DFT results

Compound	Case	Method	Remark	Energy of the transition state relative to the neutral dangling bond alone and H2O in the gas [eV]
silicon dangling bond backed by one germanium, one oxygen and one silicon atom near the interface of HfO<sub>2</sub>/SiO<sub>2</sub> on Si<sub>0.75</sub>Ge<sub>0.25</sub>(001) strained to the silicon lattice	0.6 Å into the Si0.75Ge0.25 from interface 1, the upper (001) face of Si0.75Ge0.25 against SiO2, total charge 0, reaction: Si• + H2O → Si-OH + H	LC-ωPBE	one path at one site in one model; the released atom ends up bonded, not free; an end point may not be fully relaxed; not checked against measurements	0.73